Simulation summary

- sulvanite Cu3NbSe4 (space group #215): RPBE formation energy from the elements -0.51 eV atom⁻¹
- Magnéli phase Ti4O7: B3LYP formation energy from the elements -3.31 eV atom⁻¹ [measured: formation enthalpy -3404.5 kJ/mol (single crystal, 298.15 K, 3rd law equilibria)]
- cubic Mn-Pd compound MnPd (space group #221): PBE formation energy from the elements -0.29 eV atom⁻¹
- C40 TaSi2 (space group P6422): rev-vdW-DF2 formation energy from the elements -0.46 eV atom⁻¹ [measured: formation enthalpy -28 kcal/mol, or -0.405 eV/atom (approximate value)]